Calculations on tetragonal YCuSbO in P4/nmm with DFT (r2SCAN) yield a spectral reflectance R(λ) at 450 nm of 29 %, a spectral reflectance R(λ) at 550 nm of 16 %, a spectral reflectance R(λ) at 633 nm of 19 % and a spectral reflectance R(λ) at 650 nm of 27 %.